Formula & Space group & System & Theory & Remark & Valence band maximum below the vacuum level [eV] \\
\hline
(110) ZrSnO$_4$ surface & C2/c, No. 15 & film 9.2 angstroms in thickness & r2SCAN+rVV10 & - & 6.35 \\
ordered In$_{0.375}$Ga$_{0.625}$Se$_{0.5}$S$_{0.5}$ & Pm, No. 6 & 2D sheet, 1L & PBEsol+D3 & doubtful & 5.84 \\
zirconium(IV) sulfide (ZrS$_2$) & - & 2D sheet & MS0 & - & 6.82 \\
(11$\bar{2}$0) Ba$_2$AuO$_2$I surface & R$\bar{3}$m, No. 166 & film 8.7 angstroms in thickness & rev-vdW-DF2 & - & 4.00 \\
(110) double perovskite NaBa$_2$O$_6$I surface & - & film 5.9 angstroms in thickness & PBEsol+D3 & - & 5.03 \\
InSbSe$_3$ & - & neutral Sb antisite on the In site in a sheet, 35-atom supercell & r2SCAN+D4 & doubtful & 5.45 \\
rubidium hexafluorohafnate (Rb$_2$HfF$_6$) & P$\bar{3}$m1, No. 164 & (11$\bar{2}$0) slab, film 6.1 angstroms in thickness & N12-SX & - & 9.58 \\
CaPb2O2Cl2 & C2/m & sheet, 1 layer & optB86b-vdW & - & 6.27 \\
(11$\bar{2}$0) ordered Mg$_{0.4}$Cd$_{0.6}$S$_{0.2}$Te$_{0.8}$ surface & R3m, No. 160 & film 8.9 angstroms in thickness & hybrid DFT (HSE06) & - & 6.00 \\
(010) Ge$_3$O$_4$ surface & Pbam, No. 55 & film 8.4 angstroms in thickness & DFT (LDA) & - & 6.17 \\
antimony oxysulfide (Sb$_2$OS$_2$) & Cmc2$_1$, No. 36 & (100) slab, film 7.7 angstroms in thickness & HISS+SOC & doubtful: the cells may differ in a second way, such as a distortion that only some of them made, so their differences needn't come from the stated change & 6.13 \\
Fr2NaInF6 & Fm-3m & (110) surface, 6.4 Å film & hybrid DFT (HSE06) & - & 8.70 \\